Computed values

A Mg-for-Ti substitution in tetragonal strontium titanate was studied in hybrid DFT (HSE06) (remark: sensitive to the host's soft mode; the perfect host can distort, which the reference lacks), where its metastable transition level above valence band (-1/-2) equals 0.34 eV and its metastable transition level below conduction band (-1/-2) equals 3.05 eV.

Within hybrid DFT (HSE06), the (111) surface of InOF in Fddd (ending in half a plane of F over In, from the bulk band edges) is found to have an electron affinity of 6.19 eV.

Cs on Pr's site in Cs3Pr2PmS6 in C2/m was studied in hybrid DFT (HSE06) (remark: further charges may be stable; 4f levels left out), where its transition level above valence band (-1/-2) equals 0.72 eV and its transition level below conduction band (-1/-2) equals 2.28 eV.

P vacancy in rock-salt LaP in Fm-3m was studied in r2SCAN+rVV10 with HSE06 band edges (remark: further charges may be stable; Its formation energy is below zero at every Fermi level, so either the crystal takes up this defect in bulk, or a competing phase that would limit it isn't listed), where its transition level above valence band (+3/+2) equals 0.10 eV and its transition level below conduction band (+3/+2) equals 0.02 eV.